Calculated properties

AuMnO2 in C2/m, on the lattice of AgMnO2 by HSE06 hybrid DFT → calculated energy band gap 1.1 eV